{"compound": "Gd2O2(CN2)", "space_group": "P-3m1", "method": "r2SCAN+rVV10", "volume [Å³ per atom]": 14.4}
{"compound": "monoclinic BPN₂F₂", "space_group": "P2₁", "method": "optB86b-vdW", "net magnetic moment [μB per atom]": 0.00}
{"compound": "cubic LuOF", "space_group": "F4̄3m", "method": "DD-r2SCANH with spin-orbit coupling", "calculated band gap [eV]": 8.77}
{"compound": "hexagonal TaKS₃", "space_group": "P6₃mc", "method": "hybrid DFT (HSE06)", "calculated least direct gap [eV]": 0.79}
{"compound": "hexagonal NiTaB", "space_group": "P6̄2m", "method": "DFT (r2SCAN)", "net magnetic moment [μB per atom]": 0.00}
{"compound": "orthorhombic CrFeO₄", "space_group": "Cmcm", "method": "r2SCAN+U", "net magnetic moment [μB per atom]": 0.67}
{"compound": "orthorhombic IrSeI", "space_group": "Pnma", "system": "spin polarization neglected", "method": "optB86b-vdW", "density [g/cm³]": 8.80}
{"compound": "monoclinic HoK₃O₃", "space_group": "C2/m", "method": "DFT (r2SCAN)", "formation energy [eV per atom]": -2.15}